Computed values

Compound  Symmetry  Functional  Mean Bader basin volume (Co) [Å³]  Mean Bader basin volume (Ru) [Å³]  Mean Bader basin volume (Ir) [Å³]
CoRuIr2  I4/mmm, #139  r2SCAN  9.6  13.1  15.3